Q: What does r2SCAN meta-GGA give for SrZrP2 [R3m]?
A: The average partial charge on strontium by Bader partitioning is 1.39 e, the average partial charge on zirconium by Bader partitioning is 1.92 e and the average partial charge on phosphorus by Bader partitioning is -1.66 e.

Task: estimate the r2SCAN meta-GGA result for tetragonal Mg5IrAu [P4/mmm, #123].
Answer: average partial charge on magnesium by Bader partitioning 1.50 e, average partial charge on iridium by Bader partitioning -4.56 e and average partial charge on gold by Bader partitioning -2.94 e

Q: What does r2SCAN+U give for orthorhombic Na2Li3CoO4 [Pnnm, #58]?
A: The average partial charge on sodium by Bader partitioning is 0.86 e, the average partial charge on lithium by Bader partitioning is 0.88 e, the average partial charge on cobalt by Bader partitioning is 1.49 e and the average partial charge on oxygen by Bader partitioning is -1.46 e.

Task: estimate the r2SCAN meta-GGA result for hexagonal YHf3 [P63/mmc, #194].
Answer: average partial charge on yttrium by Bader partitioning 1.20 e and average partial charge on hafnium by Bader partitioning -0.40 e

Q: What does r2SCAN meta-GGA give for orthorhombic NbVS2 [Pnma, #62]?
A: The average partial charge on niobium by Bader partitioning is 1.30 e, the average partial charge on vanadium by Bader partitioning is 1.18 e and the average partial charge on sulfur by Bader partitioning is -1.24 e.

Q: What does r2SCAN meta-GGA give for monoclinic Ag2Po [P21/c, #14]?
A: The average partial charge on silver by Bader partitioning is 0.09 e and the average partial charge on polonium by Bader partitioning is -0.18 e.

Q: What does r2SCAN+rVV10 give for rock-salt RaS?
A: The average partial charge on radium by Bader partitioning is 1.49 e and the average partial charge on sulfur by Bader partitioning is -1.49 e.

Task: estimate the r2SCAN+rVV10 result for monoclinic C15H17NO2 [P21, #4].
Answer: average partial charge on carbon by Bader partitioning 0.19 e, average partial charge on hydrogen by Bader partitioning 0.04 e, average partial charge on oxygen by Bader partitioning -1.17 e and average partial charge on nitrogen by Bader partitioning -1.33 e